DFT results

According to r²SCAN, a Zn atom (bonded to 4 O; 3.67 Å from the defect) at an O vacancy (charge 0; the missing O was bonded to 1 In and 2 Ga; nearest metals Ga at 1.6 Å, In at 1.7 Å, Ga at 2.5 Å, Zn at 3.0 Å and Ga at 3.5 Å) in amorphous InGaZnO4 of low density (5.53 g/cm³) (remark: such values missed their lab check; a learned potential made the glass) has a quadrupole coupling C_Q of ⁶⁷Zn of -14.9 MHz and a field-gradient asymmetry η of 0.59.
According to r²SCAN, a Zn atom (bonded to 4 O; 3.22 Å from the defect) at interstitial H (charge -1; as a hydroxyl; nearest metals Zn at 2.4 Å, Zn at 2.4 Å, Zn at 2.6 Å, Zn at 2.8 Å and Zn at 2.9 Å) in non-crystalline In-Zn oxide of metal composition In:Zn = 1:5 (remark: such values missed their lab check; a learned potential made the glass; it may ionize in a larger cell; metals trap two of the electrons, and in HSE06 such forms are almost never as stable as charge +1; includes a lasting rearrangement of the glass) has a quadrupole coupling C_Q of ⁶⁷Zn of 28.0 MHz and a field-gradient asymmetry η of 0.86.
According to HSE06 on r²SCAN geometries, a Zn atom (bonded to 4 O at 1.85 to 2.06 Å) in amorphous In-Ga-Zn oxide (In:Ga:Zn = 1:1:2) (defect-free, quenched sample 2) (remark: such values missed their lab check; a learned potential made the glass; the sign means little, as η is near 1) has a quadrupole coupling C_Q of ⁶⁷Zn of -24.7 MHz.
According to LAK on r²SCAN geometries, a Zn atom (bonded to 4 O; 3.98 Å from the defect) (the higher in coupling of 2 such) at interstitial H (charge +1; as a hydroxyl; nearest metals Zn at 2.3 Å, In at 2.6 Å, In at 2.8 Å, In at 2.9 Å and Zn at 3.2 Å) in non-crystalline In-Zn oxide of metal composition In:Zn = 1:2 (remark: such values missed their lab check; a learned potential made the glass) has a quadrupole coupling C_Q of ⁶⁷Zn of 32.5 MHz.